First-principles data

According to RPBE on r²SCAN geometries, Ta solute in ScAl in Pm$\bar{3}$m (rich limits from the elemental reference phases or the onset of spontaneous vacancy formation, neglecting secondary compound phases) (remark: the same calculation in r2SCAN missed its lab check) has an equilibrium E$_{a}$ for Sc-vacancy-assisted diffusion from the ground-state site, Sc-rich of 4.13 eV and an equilibrium activation energy Q for diffusion via Sc vacancies in the Al-rich limit, measured from its lowest-energy site of 1.61 eV.